VNi (P4/nmm), neutral Ni-on-V antisite, 32-atom cell, Ni-rich; r2SCAN+rVV10; defect formation energy: 0.49 eV
Cd3SnSe4 (P4/mmm), neutral Se-on-Cd antisite (site 1 of 2), 32-atom cell, from the pure elements; BEEF-vdW (remark: doubtful: it includes the strain energy of another functional's geometry); defect formation energy: 1.90 eV
Sr₂Rh₂GeSi (P4mm), neutral rhodium monovacancy, 24-atom simulation cell, with respect to the elemental phases; vdW-DF3-opt2; defect formation energy: 2.41 eV
SnPt₂S₂Se₄ (P3m1), neutral sulfur monovacancy (next to 3 Sn), 36-atom simulation cell, with respect to the elemental phases; rVV10; defect formation energy: 1.43 eV
Hf₂ZrPd₉ (P4/mmm), neutral palladium monovacancy (site 4 of 4), 24-atom simulation cell, with respect to the elemental phases; r2SCAN+SOC (remark: doubtful: it includes the strain energy of another functional's geometry); defect formation energy: 2.33 eV
Nb₃W₅ (Im3̄m), neutral tungsten-on-niobium antisite defect, W-rich limit, 32-atom supercell; HSE06 (remark: doubtful: it includes the strain energy of another functional's geometry); defect formation energy: -0.20 eV
ScCoTiSi₂ (C2/m), neutral scandium-on-titanium antisite defect, 30-atom simulation cell, with respect to the elemental phases; r2SCAN; defect formation energy: -0.14 eV
In5GaSe6 (P3m1), neutral In vacancy (site 2 of 5), 36-atom cell, from the pure elements; vdW-DF-cx (remark: doubtful: it includes the strain energy of another functional's geometry); defect formation energy: 2.41 eV
Ca4PdAu2Ag (R-3m), neutral Ag vacancy, 32-atom cell, from the pure elements; PBEsol; defect formation energy: 0.44 eV
Nb₂Mn₃Pt (R3̄m), neutral manganese-on-niobium antisite defect, 24-atom simulation cell, with respect to the elemental phases; PET-OMat-S (machine-learned potential); defect formation energy: 1.05 eV
SrRhGe₃ (I4mm), neutral germanium monovacancy (4-fold site), 25-atom simulation cell, with respect to the elemental phases; HSE06 (remark: doubtful: it includes the strain energy of another functional's geometry); defect formation energy: 1.76 eV
ScAl₂B₃N₆ (Cm), neutral boron monovacancy (site 2 of 3), 36-atom simulation cell, with respect to the elemental phases; r2SCAN+D3(BJ)-ATM; defect formation energy: 4.28 eV